Calculations on TiNbB3 in Cmcm with r²SCAN yield a reflectivity (450 nm) of 49 %, a reflectivity (550 nm) of 52 %, a reflectivity (633 nm) of 52 % and a reflectivity (650 nm) of 53 %.